Computed values

- cubic magnesium zinc selenide MgZn7Se8 (F-43m), substitutional Rh impurity at the Zn site (Rh_{Zn}), chemically ordered alloy, 4b site, 4 Se neighbors, mean bond length 2.47 Å: r²SCAN (remark: the spin is unsure) unpaired electrons (charge +2) 1, unpaired electrons (charge +1) 2, unpaired electrons (charge 0) 3, unpaired electrons (charge -1) 2, local moment on the Rh atom (charge +2, in its PAW sphere) 0.65 μB, local moment on the Rh atom (charge +1, in its PAW sphere) 1.28 μB
- zinc-blende cadmium telluride (F-43m), Mo interstitial (Mo_{i}): r²SCAN+rVV10 (remark: the spin is unsure; a lower state may be missing) unpaired electrons (charge +3) 3, unpaired electrons (charge +2) 4, unpaired electrons (charge +1) 5, local moment on the Mo atom (charge +3, in its PAW sphere) 2.71 μB, local moment on the Mo atom (charge +2, in its PAW sphere) 3.25 μB, local moment on the Mo atom (charge +1, in its PAW sphere) 3.65 μB
- c-boron phosphide, substitutional Nb impurity at the B site (Nb_{B}): r²SCAN (remark: the spin is unsure) unpaired electrons (charge +2) 0.0, unpaired electrons (charge +1) 1, unpaired electrons (charge 0) 2, local moment on the Nb atom (charge +1, in its PAW sphere) 0.53 μB, local moment on the Nb atom (charge 0, in its PAW sphere) 1.17 μB
- hexagonal lanthanum oxide, substitutional Ir impurity at the La site (Ir_{La}): r²SCAN (remark: the spin is unsure) unpaired electrons (charge +4) 2, unpaired electrons (charge +3) 3, unpaired electrons (charge +2) 2, unpaired electrons (charge +1) 3, unpaired electrons (charge 0) 2, unpaired electrons (charge -1) 1
- cuprite cuprous oxide, Mn interstitial (Mn_{i}): r²SCAN (remark: a lower state may be missing) unpaired electrons (charge +2) 5, local moment on the Mn atom (charge +2, in its PAW sphere) 4.31 μB
- GaAl7N8 (Cm), interstitial Pt, an ordered alloy: r²SCAN (remark: the spin is unsure; a lower state may be missing) unpaired electrons (charge +4) 0.0, unpaired electrons (charge +3) 1, unpaired electrons (charge +2) 0.0, unpaired electrons (charge +1) 1, unpaired electrons (charge 0) 0.0, unpaired electrons (charge -1) 1
- zinc-blende ZnSe, substitutional Sc impurity at the Zn site (Sc_{Zn}): r²SCAN unpaired electrons (charge +1) 0.0, unpaired electrons (charge 0) 1
- wurtzite GaN (P63mc), B on Ga's site: r²SCAN unpaired electrons (charge +1) 1, unpaired electrons (charge 0) 0.0
- cubic gallium aluminum phosphide Ga3AlP4 (P-43m), substitutional O impurity at the P site (O_{P}), ordered phase of the alloy: r²SCAN unpaired electrons (charge +1) 0.0, unpaired electrons (charge 0) 1, unpaired electrons (charge -1) 0.0
- orthorhombic magnesium zinc oxide MgZnO2 (Pmc21), Pd interstitial (Pd_{i}), ordered phase of the alloy: r²SCAN (remark: the spin is unsure; a lower state may be missing) unpaired electrons (charge +3) 1, unpaired electrons (charge +1) 1, unpaired electrons (charge 0) 0.0, local moment on the Pd atom (charge +3, in its PAW sphere) 0.54 μB, local moment on the Pd atom (charge +1, in its PAW sphere) 0.64 μB
- orthorhombic perovskite lead zirconate (Pbam), N interstitial (N_{i}): r²SCAN (remark: a lower state may be missing; the spin is unsure; the guest may have taken a host atom's site) unpaired electrons (charge -3) 0.0
- cubic gallium aluminum phosphide GaAl3P4 (P-43m), substitutional K impurity at the Ga site (K_{Ga}), ordered phase of the alloy: r²SCAN (remark: the spin is unsure) unpaired electrons (charge +1) 3, unpaired electrons (charge 0) 2, unpaired electrons (charge -1) 1, unpaired electrons (charge -2) 0.0, local moment on the K atom (charge +1, in its PAW sphere) 0.12 μB, local moment on the K atom (charge 0, in its PAW sphere) 0.08 μB
- orthorhombic strontium bismuth tantalate (Cmc21), substitutional As impurity at the Ta site (As_{Ta}): r²SCAN unpaired electrons (charge +1) 1, unpaired electrons (charge 0) 0.0, unpaired electrons (charge -2) 0.0
- rhombohedral barium titanate, substitutional Bi impurity at the Ba site (Bi_{Ba}): r²SCAN unpaired electrons (charge +1) 0.0, unpaired electrons (charge 0) 1
- 2H-molybdenum ditelluride (P63/mmc), Co interstitial (Co_{i}): r²SCAN+rVV10 (remark: a lower state may be missing) unpaired electrons (charge 0) 1, unpaired electrons (charge -1) 0.0, local moment on the Co atom (charge 0, in its PAW sphere) 0.78 μB
- luzonite Ga3AlAs4 (P-43m), substitutional Ba impurity at the Ga site (Ba_{Ga}), ordered phase of the alloy: r²SCAN unpaired electrons (charge +1) 0.0, unpaired electrons (charge 0) 1, unpaired electrons (charge -1) 0.0, local moment on the Ba atom (charge 0, in its PAW sphere) 0.03 μB
- triclinic Ge4SeS3 (P-1), substitutional C impurity at the Ge site (C_{Ge}), ordered alloy, host site 2i (neighbors: 2 × S, 1 × Se, ⟨d⟩ = 2.47 Å): r²SCAN+rVV10 unpaired electrons (charge +2) 0.0, unpaired electrons (charge +1) 1, unpaired electrons (charge 0) 0.0, unpaired electrons (charge -1) 1, unpaired electrons (charge -2) 0.0, local moment on the C atom (charge +1, in its PAW sphere) 0.33 μB
- cubic cadmium sulfide (F-43m), substitutional Pb impurity at the Cd site (Pb_{Cd}): r²SCAN unpaired electrons (charge +2) 0.0, unpaired electrons (charge +1) 1, unpaired electrons (charge 0) 0.0, local moment on the Pb atom (charge +1, in its PAW sphere) 0.11 μB
- rhombohedral yttrium oxyfluoride (R-3m), substitutional Co impurity at the Y site (Co_{Y}): r²SCAN unpaired electrons (charge +1) 5, unpaired electrons (charge 0) 4, unpaired electrons (charge -1) 3, unpaired electrons (charge -2) 2, unpaired electrons (charge -3) 1, local moment on the Co atom (charge +1, in its PAW sphere) 3.15 μB
- monoclinic Al7BN8 (Cm), substitutional Ag impurity at the Al site (Ag_{Al}), chemically ordered alloy, 4b site, 4 N neighbors, mean bond length 1.90 Å: r²SCAN (remark: the spin is unsure) unpaired electrons (charge +3) 1, unpaired electrons (charge +2) 0.0, unpaired electrons (charge -1) 1, unpaired electrons (charge -2) 0.0, local moment on the Ag atom (charge +3, in its PAW sphere) 0.18 μB
- rutile germanium dioxide (P42/mnm), substitutional Sr impurity at the Ge site (Sr_{Ge}): r²SCAN unpaired electrons (charge -1) 1, unpaired electrons (charge -2) 0.0
- magnesium aluminate spinel, substitutional Si impurity at the O site (Si_{O}): r²SCAN (remark: the spin is unsure) unpaired electrons (charge -2) 0.0
- ZnInGaO4 (R3m), interstitial Co: r²SCAN (remark: a lower state may be missing) unpaired electrons (charge +2) 3, unpaired electrons (charge +1) 2, local moment on the Co atom (charge +2, in its PAW sphere) 2.57 μB, local moment on the Co atom (charge +1, in its PAW sphere) 1.94 μB
- cubic Al8SbAs7 (F-43m), B interstitial (B_{i}), ordered phase of the alloy: r²SCAN (remark: the spin is unsure; a lower state may be missing) unpaired electrons (charge +1) 0.0, unpaired electrons (charge 0) 1, unpaired electrons (charge -1) 0.0, local moment on the B atom (charge 0, in its PAW sphere) 0.25 μB
- zinc-blende ZnS, substitutional vanadium impurity at the Zn site: r²SCAN unpaired electrons (charge +1) 2, unpaired electrons (charge 0) 3, local moment on the V atom (charge +1, in its PAW sphere) 1.87 μB, local moment on the V atom (charge 0, in its PAW sphere) 2.49 μB
- cubic Al4Sb3As (P-43m), substitutional Ca impurity at the Al site (Ca_{Al}), ordered phase of the alloy: r²SCAN+rVV10 unpaired electrons (charge 0) 1, unpaired electrons (charge -1) 0.0, local moment on the Ca atom (charge 0, in its PAW sphere) 0.02 μB
- rhombohedral LaAlO3 (R-3c), Ca on Al's site: r²SCAN unpaired electrons (charge 0) 1, unpaired electrons (charge -1) 0.0
- ferroelectric lithium tantalate (R3c), Pt interstitial (Pt_{i}): r²SCAN (remark: the spin is unsure; a lower state may be missing) unpaired electrons (charge 0) 0.0, unpaired electrons (charge -2) 0.0
- Si2CN4 (Aea2), interstitial Pd: r²SCAN (remark: the spin is unsure; a lower state may be missing) unpaired electrons (charge +2) 0.0, unpaired electrons (charge +1) 1, unpaired electrons (charge 0) 0.0, unpaired electrons (charge -1) 1, unpaired electrons (charge -2) 0.0, local moment on the Pd atom (charge +1, in its PAW sphere) 0.73 μB
- cubic indium aluminum phosphide InAl3P4 (P-43m), substitutional Ni impurity at the Al site (Ni_{Al}), ordered phase of the alloy: r²SCAN unpaired electrons (charge +2) 1, unpaired electrons (charge 0) 3, unpaired electrons (charge -1) 2, unpaired electrons (charge -2) 1, local moment on the Ni atom (charge +2, in its PAW sphere) 0.40 μB, local moment on the Ni atom (charge 0, in its PAW sphere) 1.33 μB
- zinc-blende boron nitride, substitutional vanadium impurity at the B site: r²SCAN unpaired electrons (charge +2) 0.0, unpaired electrons (charge +1) 1, unpaired electrons (charge 0) 2, unpaired electrons (charge -1) 3, local moment on the V atom (charge +1, in its PAW sphere) 0.94 μB, local moment on the V atom (charge 0, in its PAW sphere) 1.80 μB
- tetragonal PbTiO3 (P4mm), interstitial Mn: r²SCAN (remark: a lower state may be missing) unpaired electrons (charge +3) 4, unpaired electrons (charge +2) 3, unpaired electrons (charge +1) 2, local moment on the Mn atom (charge +3, in its PAW sphere) 3.47 μB, local moment on the Mn atom (charge +2, in its PAW sphere) 2.85 μB, local moment on the Mn atom (charge +1, in its PAW sphere) 2.74 μB